DFT results

compound & system & theory & remark & ⟨M–Cl⟩ bond length of 2-coordinated Cl at the positive polar (P⁺) termination [Å] & average Bader charge of 2-fold coordinated Cl on the positive polar surface [e] & ⟨M–Cl⟩ bond length of 3-coordinated Cl at the positive polar (P⁺) termination [Å] & average Bader charge of 3-fold coordinated Cl on the positive polar surface [e] & ⟨M–O⟩ bond length of 2-coordinated O at the positive polar (P⁺) termination [Å] & average Bader charge of 2-fold coordinated O on the positive polar surface [e] \\
\hline
free-standing HfO2 slab (parent phase: polar orthorhombic Pca21, orientation: (111), cation layers: 5) & polar c axis, 1 O replaced with Cl (2 Cl per O) on each face of a 45 Å² surface cell & r2SCAN+rVV10 & not checked against measurements & 2.69 & -0.69 & 2.73 & -0.70 & 1.98 & -1.25 \\